Simulation summary

At the r2SCAN+rVV10 level, the reaction O-H* + Si2Cl6 + NH3 → O-Si(SiCl3)Cl2* + NH3·HCl (first ligand exchange; SiCl3 = trichlorosilyl) on α-cristobalite SiO2(101) at a hydroxyl coverage of 4.9 nm⁻² (one OH per silanol Si) (slab area 1.63 nm² per cell) (remark: the saddle covers only part of the step) shows a ΔZPE (adsorbed reactants → transition state) of -0.03 eV and a zero-point energy of the transition state relative to that of the isolated reactants of 0.07 eV.